Crystal, Symmetry, Theory, Remark, Enthalpy of mixing ΔH_mix from the P2/m end members Nb2WVO8 and Ta2WVO8 [meV/atom]
TaNbWVO8, Pm, GGA-PBEsol, doubtful: it includes the strain energy of another functional's geometry, 9.268